Cr at the Ga position (Cr<sub>Ga</sub>) in gallium phosphide was studied in DD-RSH-CAM, where its distance from the Cr atom to its nearest neighbour, P (charge +1) equals 2.36 Å, its displacement of the Cr atom from the lattice site (charge +1) equals 0.12 Å, its distance from the Cr atom to its nearest neighbour, P (charge 0) equals 2.37 Å, its displacement of the Cr atom from the lattice site (charge 0) equals 0.07 Å, its distance from the Cr atom to its nearest neighbour, P (charge -1) equals 2.39 Å and its displacement of the Cr atom from the lattice site (charge -1) equals 0.01 Å.
Interstitial Cr (Cr<sub>i</sub>) in In<sub>4</sub>AsP<sub>3</sub> [P-43m] (ordered alloy) was studied in hybrid DFT (HSE06), where its distance from the Cr atom to its nearest neighbour, P (charge +2) equals 2.48 Å.